r²SCAN+rVV10 predicts that the reaction O-H* + BH3 → O-BH2* + H2 (first ligand exchange) on (101) surface of α-cristobalite SiO2 with 4.9 Q³ silanols per nm² (A_cell = 1.63 nm²) (remark: this method missed its lab check on barriers) has an E_act (adsorbed reactants → TS) of 0.87 eV, an E_TS relative to the separated reactants of -0.04 eV and an E_a,rev (from adsorbed products) of 1.39 eV.
RPBE//r²SCAN+rVV10 gives the reaction H* + H* → H2(g) (recombinative desorption) at two top atoms that face each other across a trough (Ge-H and Ge-H) on hydrogen-terminated Ge(110) surface (in-plane supercell area 1.36 nm²) (remark: r2SCAN+rVV10 missed its lab check on barriers) an energy barrier of 1.50 eV and an activation energy of the reverse reaction starting from the adsorbed products of 0.23 eV.
HSE06-D3(BJ)//r²SCAN+rVV10 gives the etch step (*N)3SiF + FNO(g) → (*N)2SiF2 + *N(NO) (FNO breaking the Si-N back bond) on amorphous Si3N4 with 4.3 F and 4.3 NH per nm² (at the Si that starts bonded to F at 1.58, N at 1.73, N at 1.77 and N at 1.80 Å, whose 1.77 Å bond breaks, 1.16 nm² cell) (remark: r2SCAN+rVV10 missed its lab check on barriers; a lower path may exist; its edge-sharing tetrahedra may be unusually reactive; one patch of a glass that a learned potential made; one site of one small amorphous model; the saddle may be that of another motion; the surface is metastable, as it has a lower form) an E_act (adsorbed reactants → TS) of 0.81 eV, a barrier height relative to the separated reactants of 0.46 eV and a reverse barrier of 1.71 eV.